C20H6F10N2 (space group P-1) by r2SCAN+rVV10 => band gap pressure coefficient -98.4 meV/GPa, calculated band-gap deformation potential dE_g/d ln V 1.41 eV, calculated logarithmic volume derivative of the minimum direct bandgap 0.98 eV, hydrostatic bulk modulus 14.3 GPa
NiP2S6 (space group C2, No. 5) by r2SCAN+rVV10 => band gap pressure coefficient -33.6 meV/GPa, calculated band-gap deformation potential dE_g/d ln V 0.84 eV, calculated logarithmic volume derivative of the minimum direct bandgap 0.74 eV, hydrostatic bulk modulus 24.9 GPa
inverse spinel CuFe2O4 (space group Imma) by r2SCAN+U => band gap pressure coefficient -19.5 meV/GPa, calculated band-gap deformation potential dE_g/d ln V 3.46 eV, calculated logarithmic volume derivative of the minimum direct bandgap 3.74 eV, logarithmic volume derivative of the magnetic moment 0.14, hydrostatic bulk modulus 178 GPa
BaGeF6 (space group R-3m) by r²SCAN => band gap pressure coefficient 59.2 meV/GPa, calculated band-gap deformation potential dE_g/d ln V -3.53 eV, calculated logarithmic volume derivative of the minimum direct bandgap -3.53 eV, hydrostatic bulk modulus 59.7 GPa
C8H12FeN2O4S (space group Pmc21, No. 26) by r2SCAN+rVV10 => band gap pressure coefficient -17.4 meV/GPa, calculated band-gap deformation potential dE_g/d ln V 0.60 eV, calculated logarithmic volume derivative of the minimum direct bandgap 0.60 eV, logarithmic volume derivative of the magnetic moment 0.01, hydrostatic bulk modulus 34.4 GPa
Tb2Ti2O5S2 (space group I4/mmm, No. 139) by r²SCAN (remark: 4f levels left out) => band gap pressure coefficient 0.7 meV/GPa, calculated band-gap deformation potential dE_g/d ln V -0.10 eV, calculated logarithmic volume derivative of the minimum direct bandgap -0.10 eV, hydrostatic bulk modulus 143 GPa
LaMoBO6 (space group P21, No. 4) by r²SCAN => band gap pressure coefficient -24.6 meV/GPa, calculated band-gap deformation potential dE_g/d ln V 2.45 eV, calculated logarithmic volume derivative of the minimum direct bandgap 2.26 eV, hydrostatic bulk modulus 99.4 GPa
LaAlF6 (space group Fm-3m, No. 225) by r²SCAN => band gap pressure coefficient 105 meV/GPa, calculated band-gap deformation potential dE_g/d ln V -9.14 eV, calculated logarithmic volume derivative of the minimum direct bandgap -9.14 eV, hydrostatic bulk modulus 86.9 GPa